At the r2SCAN with half a core hole level, an O atom (neighbours Zn at 1.85 Å (which has 3 O), Ga at 1.85 Å (4 O), Zn at 2.00 Å (4 O), Zn at 2.40 Å (4 O); 3.93 Å from the defect) at an O vacancy (charge +2; the missing O was bonded to 1 In and 3 Zn; nearest metals Zn at 2.2 Å, In at 2.3 Å, Zn at 2.3 Å, Zn at 2.9 Å and Zn at 3.7 Å) in amorphous In-Ga-Zn oxide (In:Ga:Zn = 5:1:6) (1 eV broadening, energy scale calibrated to ZnO's measured peak) (remark: not checked against measurements; a learned potential made the glass; includes a lasting rearrangement of the glass) shows an O K-edge XAS peak cross-section (1st of 3 peaks) of 1.20 Mb, a σ_abs at O K-edge peak 2 of 3 of 1.18 Mb and an O K-edge absorption cross section at the 3rd of 3 peaks of 0.52 Mb.
According to r2SCAN with a full core hole, the mean spectrum of 8 random O atoms in amorphous InGaO_x (In/Ga = 1/5) (non-defective cell, melt-quench realization 6, spectrum broadened by 1 eV, photon energies calibrated using the experimental ZnO peak) (remark: not checked against measurements; a learned potential made the glass) has a cross-section at the top of the only O K-edge NEXAFS peak of 1.12 Mb.
At the LAK with a full core hole on r2SCAN geometries level, an O atom (neighbours Zn at 2.01 Å (which has 4 O), Zn at 2.10 Å (4 O), In at 2.13 Å (4 O), In at 2.28 Å (6 O); 2.85 Å from the defect) at an O vacancy (charge 0; the missing O was bonded to 1 In, 1 Ga and 2 Zn; nearest metals Ga at 1.6 Å, Zn at 1.8 Å, In at 2.2 Å, Zn at 2.6 Å and Ga at 3.5 Å) in reduced-density amorphous InGaZnO4 (ρ = 5.53 g cm⁻³) (broadening = 1 eV, energy calibrated to expt. ZnO peak) (remark: not checked against measurements; a learned potential made the glass) shows an O K-edge XAS peak cross-section (1st of 4 peaks) of 0.81 Mb, a σ_abs at O K-edge peak 2 of 4 of 1.09 Mb, an O K-edge absorption cross section at the 3rd of 4 peaks of 0.69 Mb and a σ_abs at the 4th of 4 O K-edge maxima of 0.42 Mb.
At the r2SCAN with half a core hole level, an O atom (neighbours Zn at 1.95 Å (which has 4 O), Zn at 1.98 Å (4 O), Zn at 1.98 Å (4 O), Zn at 2.04 Å (4 O)) in amorphous In-Ga-Zn oxide (In:Ga:Zn = 2:1:3) (defect-free, quenched sample 4, 1 eV broadening, energy scale calibrated to ZnO's measured peak) (remark: not checked against measurements; a learned potential made the glass) shows an O K-edge XAS peak cross-section (1st of 3 peaks) of 0.68 Mb, a σ_abs at O K-edge peak 2 of 3 of 1.26 Mb and an O K-edge absorption cross section at the 3rd of 3 peaks of 0.48 Mb.